DFT results

Y3PSb2 in P-3m1, -0.75% biaxial strain in the (0001) plane / hybrid DFT (HSE06) / calculated band gap Eg: 0.00 eV
C4O6 in P21/c / HSE06+D3(BJ) / calculated Eg^dir: 4.939 eV